Computed values

PBEsol predicts that Y3Li4Ge4 in Immm has a density of states within about 0.4 eV of the Fermi energy of 0.249 states/eV per atom.
PBEsol predicts that intermetallic HfV in Pm3̄m, #221 (noncoplanar tetrahedral spin state) has a density of states within about 0.4 eV of the Fermi energy of 1.290 states/eV per atom, a largest atomic spin magnetic moment of 1.581 μB and an energy relative to the ferromagnetically initialized solution of -84.24 meV per V atom.